Computed values

Calculations on Na substituting for Ca in Ca4P6O19 (P-1) (Wyckoff position 2i (0.19, 0.01, 0.63)) with r2SCAN with HSE06 band edges (remark: further charges may be stable) yield a no-phonon line energy for electron trapping by the defect in charge state 0 of 5.45 eV, a relaxation energy for electron capture in charge state 0 of 1.96 eV, a mean energy of the phonons coupled to electron capture by a center of charge 0 of 80 meV, a lower limit of the Huang-Rhys parameter for electron capture at q = 0 of 24.4, a classical barrier for nonradiative electron capture in the 0 charge state of 1.57 eV and an emission peak energy for radiative electron capture in charge state 0 of 3.50 eV.
With r2SCAN with HSE06 band edges, we obtain for Cl substituting for O in Nd(SO4)(OH) (neodymium hydroxide sulfate) (P21/c) (Wyckoff 4e, fractional coordinates (0.24, 0.59, 0.04), defect formation energy minimized over allowed chemical potentials) (remark: further charges may be stable) a defect formation energy at mid-gap of 1.97 eV.
With r2SCAN, we obtain for a random solid solution of Ag1−xRhx (x = 0.508) (Fm-3m) a V/N of 15.4 Å3/atom.
With r2SCAN, we obtain for RhSbS(110) (P213) (S termination above Rh, from the bulk band edges) an ionisation energy of 5.33 eV.